DFT results

Task: estimate the HISS result for SrPtGe (P213).
Answer: near-Fermi-level density of states (DOS, window half-width ≈ 0.4 eV) 0.184 states/eV per atom

Task: estimate the hybrid DFT (HSE06) result for Pt<sub>5</sub>Ge(110) surface (C2/m) (8.9-Å-thick slab) (remark: doubtful: it includes the strain energy of another functional's geometry).
Answer: surface energy 1.59 J m⁻²

Q: What does HISS give for a neutral molybdenum vacancy defect (6-fold site) in Mo<sub>2</sub>V<sub>2</sub>S<sub>7</sub>Te (P3m1) (calculated in a cell of 36 atoms)?
A: The net magnetic moment of the simulation cell (spin only) is 6.008 μB and the max. atomic spin moment m<sub>s</sub> is 1.209 μB.

Q: What does DFT (LDA) give for LaZnAsN(11-20) surface (P6<sub>3</sub>mc) (6.0-Å-thick slab)?
A: The calculated energy band gap is 0.00 eV.

Q: What does DFT-PBEsol give for Pb4Sn2S2TeSe3 (Cm)?
A: The avg. distance from Te to its 6 NNs is 3.157 angstrom and the avg. distance from Se to its 6 NNs is 3.033 angstrom.

Task: estimate the hybrid DFT (HSE06) result for Sr<sub>3</sub>CaZn<sub>2</sub>(110) surface (P4/mmm) (8.2-Å-thick slab) (remark: doubtful: it includes the strain energy of another functional's geometry).
Answer: surface energy 0.48 J m⁻²

Q: What does rev-vdW-DF2 give for a sheet of Hf2NbSnS8 (P2/m) (1 layer)?
A: The near-Fermi-level density of states (DOS, window half-width ≈ 0.2 eV) is 0.284 states/eV per atom.

Task: estimate the r2SCAN+SOC result for Ca<sub>3</sub>AlO (Pm-3m).
Answer: near-Fermi-level density of states (DOS, window half-width ≈ 0.4 eV) 0.504 states/eV per atom